Computed values

| Crystal | Space group | System | Theory | Remark | Hole mass (harmonic mean over directions) [m_e] |
|---|---|---|---|---|---|
| BeCd3SeTe3 | Amm2 | - | TASK | - | 0.318 |
| InGeS3 | C2/m | at 1.5 GPa | mBJ | doubtful | 1.029 |
| SrY2Se4 | P2/m | - | GLLB-SC | - | 0.610 |
| Ga3Al2P4Sb | Imm2 | biaxially strained by +1.5% in the (001) plane | r²SCAN | doubtful | 0.271 |